Calculated properties

At the RPBE on r2SCAN geometries level, B_Ru substitutional defect in amorphous Ru₅₀Ti₅₀ (mean over sites) (remark: not checked against measurements; a learned potential made the glass; the glass settled further at some sites) shows a substitutional energy with respect to bulk boron and bulk ruthenium of 0.56 eV.

At the PBEsol on HSE06 geometries level, P on Ge's site next to interstitial O in zinc-blende SiGe [F-43m] (an ordered alloy, charge 0, spin 1/2, about Cs symmetry, nucleus: P with 1 O at 1.59 Å and 3 Si at 2.31 to 2.32 Å, part of the defect and with the most spin) (remark: this charge is never the stable one; probably depends on the cell's size; sensitive to the k-mesh; the isotropic part lacks core polarization; in a test radical the isotropic part was over 25% off the all-electron value) shows an isotropic component of the phosphorus-31 hyperfine tensor of 289 MHz and a ³¹P dipolar HFC A_dip (A∥ = A_iso + 2A_dip) of 19.2 MHz.

At the RPBE//rev-vdW-DF2 level, SiH3 adsorbed on Si-terminated NiSi2(111) precovered with 5.2 CH3 per nm² (1.15 nm² cell) (remark: the same calculation in rev-vdW-DF2 missed its lab check on clean surfaces) shows an E_form using SiH₄ gas and H₂ gas as references of 0.20 eV and a change in adsorption energy relative to the clean surface (positive = weaker binding) of 0.49 eV.

According to GGA-PBEsol, the band of the wag of SiH2 bonded to N and O (mixed with the scissor of SiH2 bonded to N and O; one mode per cell) at the reacting site before the step O-SiH2(NEt2)* + H2O → O-SiH2(OH)* + HNEt2 (earlier: SiH2(NEt2)2 binds at O-H and loses NEt2 as HNEt2) on a-InGaZnO₄ with 6.9 surface OH sites per nm² (1.2 nm² cell) (remark: not checked against measurements; one small patch, and a learned potential made the glass) has an IR intensity per cell from the dynamic dipole normal to the surface of 0.0 km/mol.

According to ωB97M-V/SMD//B3LYP-D4 with no outer waters, [Sc(SO₄)(OH)(H₂O)₅](aq) (pentagonal bipyramidal, singlet, ligand bound by 1 sulfuryl O; ligand, in any protonation state: sulfate) has a WBI(Sc–O), ligand sulfuryl group of 0.43, a bond order between scandium and coordinated OH⁻ from Wiberg analysis of 0.83, a lowest Sc–OH2 Wiberg bond index of 0.27 and a maximum Sc–OH₂ Wiberg bond index of 0.33.

According to rev-vdW-DF2, the reaction 7 AlH3(N(CH3)3)(g) + ZrF4(g) → ZrAl3(s) + 4 AlH2F(g) + 7 N(CH3)3(g) + 13/2 H2(g) (remark: this method missed its lab check, putting depositions too far uphill) has a ΔE_elec of reaction of 2.78 eV, a reaction Gibbs energy at 200 °C with all gaseous species at partial pressures of 1 bar of -3.67 eV, a reaction Gibbs energy at 300 °C with all gaseous species at partial pressures of 1 bar of -4.89 eV and a reaction Gibbs energy at 400 °C with all gaseous species at partial pressures of 1 bar of -6.12 eV.

According to r2SCAN with HSE06 band edges, substitutional P on the O site in yttrium aluminum garnet (Y₃Al₅O₁₂) (remark: an unsure finite-size correction; the host's gap may be too narrow; this method missed its lab check) has a transition level (7+/5+) above E_v of 1.19 eV and a transition level (7+/5+) below E_c of 5.06 eV.

According to PBE0-D3(BJ)/SMD//B3LYP-D4, HF₂⁻ attack in water that cleaves the Ge–O bond of Ge(OH)₃-OSiH₃ (a molecular model of SiGe oxide) (2 further explicit waters, etchant at 1 mol/L, associative path) (remark: this method missed its lab check; the change with temperature is unreliable) has a log₁₀(k_TST/s⁻¹) per bond (80 °C, [etchant] = 1 M) of 5.5.

According to GGA-PBEsol, Mg/Pd(111) (single adatom) has a d_min(adatom–Pd) at the lowest-energy adsorption site of 2.52 Å, a height h at the preferred adsorption site, above the top atom of the clean surface of 1.93 Å, a Bader charge at the most stable site of 1.27 e, an absolute Hirshfeld spin moment of the adatom at its most stable site of 0.00 μB and a hcp−fcc hollow-site energy difference of -0.027 eV.

According to harmonic transition-state theory on rev-vdW-DF2, the reaction MoH2(EtCp)2* + H* → MoH2(EtCp)* + EtCpH* on Mo(110) (EtCpH: 1-ethylcyclopentadiene) (remark: this method missed its lab check on barriers; an adsorbate's ring lies on the surface, and has nearly left its metal; a much lower path may exist; only an estimate, as no saddle converged) has a log10(k_f/s⁻¹) at 200 °C, per site at unit coverages of -12.9, a log10(k_f/s⁻¹) at 300 °C, per site at unit coverages of -8.3 and a log10(k_f/s⁻¹) at 400 °C, per site at unit coverages of -5.0.

According to RPBE ΔSCF on r2SCAN+rVV10 geometries, an O atom (bonded to C and Ti) of intact adsorbed Ti(OMe)4 on Ir(111)-(2×2) with 0.25 ML of O in fcc sites (coverage 0.98 per nm²) (remark: its lab check passed, but had no case like this; a bond of the surface opens) has an E_B(O 1s) (E_F = 0, calibrated to one experimental line) of 531.28 eV.

According to harmonic transition-state theory on rev-vdW-DF2, cyclo[C(CH₃)(NCH₃)N(CH₃)SiH₂]* → cyclo[C(CH₃)(NCH₃)N(CH₃)SiH]* + H* on the Ni/Si-terminated NiSi(010) surface (axes b < a < c) (remark: this method missed its lab check on barriers; a bond is so stretched that an adsorbate may be little more than its pieces; no saddle, as the path falls straight to the products) has a log10(k_f/s⁻¹) at 200 °C of 13.0, a log10(k_f/s⁻¹) at 300 °C of 13.0 and a log10(k_f/s⁻¹) at 400 °C of 13.0.

At the DD-r2SCAN level, a Mg–C defect pair (Mg_{Si}–Cᵢ) in 4H-carborundum (on the quasi-cubic site of Si, net spin 0 μB at charge +2 and 1 μB at charge +1, in a metastable form at charge +2) (remark: it has rearranged away from the named sites; the same atoms are lower as another defect; such barriers missed their lab check, and real ones can be far lower) shows a classical hole-capture energy barrier from the crossing of the configuration-coordinate curves, initial charge +1 of 0.01 eV and a hole capture barrier from Marcus theory (initial charge state +1) of 0.01 eV.

At the DD-r2SCAN level, a Sr–Ta defect pair (Sr_{Hf}–Ta_{Hf}) in monoclinic hafnium(IV) oxide [P2₁/c, No. 14] (in its lowest form at each charge) (remark: not checked against measurements) shows a defect relaxation volume for q = 0 of 8.9 Å3.

According to rev-vdW-DF2, the reaction CH3CCHC(CH3)O* → CH3C(O)CHCCH2* + H* on Al/Cu-terminated η2-CuAl(001) (axes b < c < a) has a r(C···H) of the scissile bond in the transition structure of 1.57 Å, an absolute value of the transition-state imaginary frequency, frozen slab of 787 cm⁻¹, a net Bader charge of the adsorbate at the transition state of -2.12 e and a ZPE correction to E_a,fwd of -0.15 eV.

At the PBEsol ΔSCF on HSE06 geometries level, an N atom (bonded to 3 Si at 1.67 to 1.75 Å; bonded to the added Si; 6.4 Å into the amorphous Si3N4 from the other interface) at interstitial Si (charge +2; 6.8 Å into the amorphous Si3N4 from the interface) in a stack of Si₃N₄ capped with SiO₂ (remark: atoms' shifts narrowly missed their lab check; one small model of the interface; includes a wider rearrangement of the stack; a bond of the stack has broken; not converged with the cell's size) shows a nitrogen 1s binding energy minus its average over the interior of the amorphous Si₃N₄ lacking the defect of 0.54 eV and an initial-state (IS) core-level shift ΔE_IS of N 1s, with the mean binding energy inside the defect-free amorphous Si₃N₄ taken as zero of 0.42 eV.

According to PBE0-D3(BJ)//ωB97X-D3(BJ), the product complex of the gas-phase protolysis Ru(C2H5)Cp(CO)2 + PH3 → Ru(C2H5)(PH2)(CO)2 + CpH (singlet) (remark: not checked against measurements) has a 298 K enthalpy referenced to the isolated reactants of 71.6 kJ mol⁻¹.

At the r2SCAN+rVV10 level, a shorted capacitor of polar (Pca21) Hf0.5Zr0.5O2 (001) between Ti-ended TiB2(0001) electrodes (8 cation planes thick, ordered alloy, AlB2-type TiB2 strained to fit the film, abrupt single-domain model, polarization counted from cubic fluorite, polarized from bottom to top, with one O moved from the film's outermost layer into the electrode at the bottom interface, one per 79 Å², neutral cell, planes counted from the interface that the polarization points away from) (remark: not checked against measurements) shows a mean net Bader charge on the cations of cation layer 1 of 2.12 e, a mean net Bader charge on the cations of cation layer 2 of 2.67 e, a mean net Bader charge on the cations of cation layer 3 of 2.67 e, a mean net Bader charge on the cations of cation layer 4 of 2.67 e, a mean net Bader charge on the cations of cation layer 5 of 2.67 e and a mean net Bader charge on the cations of cation layer 6 of 2.65 e.

At the ωB97X-D3(BJ) level, the gas-phase ligand exchange WH2Br3 + AlH3 → WH3Br2 + AlH2Br shows a W–Br bond distance (reacting bond, first reactant) of 2.41 Å, a Mayer bond order of the reacting W-Br bond in the first reactant of 1.13, a Hirshfeld stockholder charge of the first reactant's tungsten atom of 0.35 e, a length of the reacting Al–H bond in the second reactant of 1.59 Å, a Mayer bond order (MBO) of the reactive Al–H bond in the second reactant of 0.95 and an aluminum partial charge in reactant 2 (Hirshfeld scheme) of 0.49 e.

According to r2SCAN meta-GGA, an O atom (bonded to 2 In and 1 Ga; 3.36 Å from the defect) at an O vacancy (charge 0; the missing O was bonded to 3 In and 1 Ga; nearest metals In at 1.7 Å, Ga at 2.1 Å, In at 2.3 Å, In at 2.4 Å and Ga at 3.0 Å) in amorphous indium gallium oxide with an atomic In:Ga ratio of 1:2 (remark: such values missed their lab check; a learned potential made the glass) has a nuclear quadrupole coupling constant C_Q of ¹⁷O of 3.32 MHz and a quadrupole asymmetry parameter η of 0.08.

According to r2SCAN+rVV10, lutetium-doped ZrO₂ in the polar Pca2_1 phase, Lu on 6.25% of cation sites with compensating V_O on 1.56% of O sites ((001) film at -2% biaxial strain, one quasi-random Zr30Lu2O63 cell, uniform polarization reversal with the polar and spacer layers swapping roles) (remark: this method missed its lab check; real films switch at far lower fields) has a forward-switching intrinsic E_c, from the steepest gradient of the energy–polarization path of 8.5 MV/cm and an intrinsic E_c from the steepest slope of the path (backward) of 6.6 MV/cm.

At the r2SCAN on HSE06 geometries level, a C–Ga defect pair (C_{O}–Ga_{Al}) in corundum (aluminum(III) oxide) (charge +1, spin 1/2, about C1 symmetry, nucleus: O with 3 Al at 1.81 to 1.98 Å and 1 Ga at 2.08 Å, 2.56 Å from the atom with the most spin) (remark: this charge is never the stable one; in a test radical the isotropic part was over 25% off the all-electron value) shows an a_iso(¹⁷O) of -22.1 MHz and a ¹⁷O anisotropic HFCC A_aniso (A∥ = A_iso + 2A_aniso) of -11.2 MHz.

According to HSE06+rVV10 on r2SCAN+rVV10 geometries, one Y atom on free-standing monolayer 1H-MoSe2 with two neighbouring empty Se columns (remark: the same calculation in r2SCAN+rVV10 missed its lab check; the highest hop lies on one face, not in the crossing) has a relative energy of the permeation transition state (reference: isolated atom) of -5.58 eV and a transition-state energy of through-layer migration, adatom on the pristine layer as reference of -3.50 eV.

At the HSE06 ΔSCF on r2SCAN+rVV10 geometries level, a Si atom (bonded to 4 F, and to N of the surface) of intact adsorbed SiF4 on pristine GaN (101̄0) facet (coverage 1.01 per nm²) (remark: not checked against measurements; partly dissociated, with a bond stretched by over 18%) shows a Si 2p3/2 chemical shift referenced to the silicon atom bonded to 4 F in the free SiF₄ molecule of -3.31 eV.